## Ba2CeCu2S5 (C2/m)
r²SCAN results
distance to the convex hull: 0.0 meV/atom
E_coh per atom: 4.83 eV per atom
density: 4.95 g/cm³

## orthorhombic intermetallic La2Pt4In5 (Fmmm, no. 69)
r²SCAN results
In 5s electron count per atom (filled states): 1.0
normalized first moment of the occupied In 5s projected density of states about E_F: -6.32 eV
In 5p electron count per atom (filled states): 2.2
normalized first moment of the occupied In 5p projected density of states about E_F: -3.34 eV